Computed values

compound & system & theory & remark & reaction energy of ligand uptake [eV] \\
\hline
MgF2(110) & reaction Mg* + F* + CH3COOH(g) → Mg(CH3COO)* + HF(g) at a top Mg atom (originally bonded to 5 F), 1.58 nm² cell & ωB97M-V//r2SCAN+rVV10 & not checked against measurements & -0.51 \\
non-crystalline HfOF$_{2}$ & reaction Hf(acac)* + F* + Hacac(g) → Hf(acac)2* + HF(g) at a top Hf atom (originally bonded to 6 F), 1.39 nm² supercell & r2SCAN+rVV10 & not checked against measurements; a state may be metastable; one site of one small amorphous model & -0.34 \\
α-AlF3(01-12) at its fivefold site & reaction Al(CF3COO)2* + F* + CF3COOH(g) → Al(CF3COO)3* + HF(g) at a top Al atom (originally bonded to 5 F), 1.92 nm² cell & rev-vdW-DF2//r2SCAN+rVV10 & not checked against measurements; a state may be metastable & 0.95 \\
HfF$_{4}$(100) & reaction Hf* + F* + NH3(g) → Hf(NH2)* + HF(g) at a top Hf atom (originally bonded to 6 F), 1.52 nm² supercell & rev-vdW-DF2//r2SCAN+rVV10 & not checked against measurements & 0.71 \\
clean m-HfO$_{2}$(-111) & reaction Hf(acac)3* + Hacac(g) → Hf(acac)4* + H* (on O) at a top Hf atom (originally bonded to 6 O), 1.31 nm² supercell & RPBE//r2SCAN+rVV10 & not checked against measurements; a state may be metastable; crowded by its periodic images & 0.53 \\
HfF$_{4}$(100) surface with one added formula unit of HfF$_{4}$ & reaction Hf(C2H5)3* + F* + Zn(C2H5)2(g) → Hf(C2H5)4* + ZnF(C2H5)(g) at the added Hf atom (originally bonded to 6 F), 1.52 nm² supercell & RPBE//r2SCAN+rVV10 & not checked against measurements & 2.17 \\
Cl-terminated m-HfO$_{2}$(-111) (9.2 Cl nm⁻²) & reaction Hf* + Cl* + CH3COOH(g) → Hf(CH3COO)* + HCl(g) at a top Hf atom (originally bonded to 4 O and 3 Cl), 1.31 nm² supercell & ωB97M-V//r2SCAN+rVV10 & not checked against measurements; includes the strain of a crowded layer; may include a rearrangement of the surface & -0.97 \\
clean rutile TiO$_{2}$(110) surface & reaction Ti(OiPr)2* + iPrOH(g) → Ti(OiPr)3* + H* (on O) at a top Ti atom (originally bonded to 5 O), 1.15 nm² supercell & HSE06-D3(BJ)//r2SCAN+rVV10 & not checked against measurements; a state may be metastable; sensitive to the slab's thickness & -1.33 \\